Simulation summary

r2SCAN+rVV10 gives KLiWS4 in P21/m an electron density of states mass of 1.5 m_e, an effective density of conduction states at 300 K of 4.7e+19 per cm³, a distance to the next conduction band of 0.26 eV, a hole mass of 1.4 m_e, a hole density of states mass of 2.0 m_e and an effective density of valence states at 300 K of 7.1e+19 per cm³.

r2SCAN+rVV10 predicts that HgGaSeCl in P3m1 has an electron density of states mass of 0.22 m_e, an effective density of conduction states at 300 K of 2.5e+18 per cm³, a distance to the next conduction band of 2.42 eV, a hole mass of 0.73 m_e, a hole density of states mass of 1.2 m_e and an effective density of valence states at 300 K of 3.1e+19 per cm³.

r2SCAN predicts that zinc oxide (ZnO) in F-43m has an electron density of states mass of 0.19 m_e, an effective density of conduction states at 300 K of 2e+18 per cm³, a hole mass of 1.6 m_e, a hole density of states mass of 3.9 m_e, an effective density of valence states at 300 K of 2e+20 per cm³ and a distance to the next valence band of 0.00 eV. In experiments on ZnO (wurtzite, P63mc), the hole mass is 0.59 m_e.

r2SCAN+rVV10 gives SeIBr in Cm an electron density of states mass of 1.2 m_e, an effective density of conduction states at 300 K of 3.5e+19 per cm³, a distance to the next conduction band of 1.19 eV, a hole mass of 1.1 m_e, a hole density of states mass of 1.9 m_e and an effective density of valence states at 300 K of 6.4e+19 per cm³.

r2SCAN+rVV10 predicts that C5H6N2O2 in Ibam has an electron density of states mass of 8.3 m_e, an effective density of conduction states at 300 K of 6e+20 per cm³, a distance to the next conduction band of 0.00 eV, a hole mass of 8.5 m_e, a hole density of states mass of 9.5 m_e and an effective density of valence states at 300 K of 7.4e+20 per cm³.

r2SCAN+rVV10 gives TlGa2UBr8 in P2/m an electron density of states mass of 6.7 m_e, an effective density of conduction states at 300 K of 4.4e+20 per cm³, a distance to the next conduction band of its spin of 0.08 eV, a hole mass of 1.3 m_e, a hole density of states mass of 1.1 m_e and an effective density of valence states at 300 K of 3e+19 per cm³.

r2SCAN+rVV10 predicts that ordered Cs1.5Li0.5PuSe3 in C2/m has an electron density of states mass of 7.9 m_e, an effective density of conduction states at 300 K of 5.5e+20 per cm³, a distance to the next conduction band of its spin of 0.02 eV, a distance to the conduction bottom of the other spin of 1.62 eV, a hole mass of 7.5 m_e and a hole density of states mass of 7.2 m_e.

r2SCAN+U predicts that LiTiO2 in Fddd has an electron density of states mass of 0.98 m_e, an effective density of conduction states at 300 K of 2.4e+19 per cm³, a distance to the next conduction band of its spin of 0.59 eV, a hole mass of 3.5 m_e, a hole density of states mass of 10 m_e and an effective density of valence states at 300 K of 7.9e+20 per cm³.

r2SCAN+U predicts that CuNi2AsO6 in R3 has an electron density of states mass of 20 m_e, an effective density of conduction states at 300 K of 2.2e+21 per cm³, a distance to the next conduction band of its spin of 0.15 eV, a hole mass of 8.7 m_e, a hole density of states mass of 16 m_e and an effective density of valence states at 300 K of 1.6e+21 per cm³.

r2SCAN gives silica (SiO2) in P21/c an electron density of states mass of 0.54 m_e, an effective density of conduction states at 300 K of 9.9e+18 per cm³, a distance to the next conduction band of 2.21 eV, a hole mass of 3.7 m_e, a hole density of states mass of 3.4 m_e and an effective density of valence states at 300 K of 1.6e+20 per cm³.

r2SCAN predicts that Cu(SeO2)2(AsF6)2 in C2 has an electron density of states mass of 11 m_e, an effective density of conduction states at 300 K of 9.3e+20 per cm³, a distance to the next conduction band of its spin of 0.18 eV, a distance to the conduction bottom of the other spin of 0.91 eV, a hole density of states mass of 13 m_e and an effective density of valence states at 300 K of 1.2e+21 per cm³.

r2SCAN+rVV10 gives BaAu2SnSeS3 in P1 an electron density of states mass of 0.40 m_e, an effective density of conduction states at 300 K of 6.3e+18 per cm³, a distance to the next conduction band of 1.26 eV, a hole mass of 0.56 m_e, a hole density of states mass of 0.70 m_e and an effective density of valence states at 300 K of 1.5e+19 per cm³.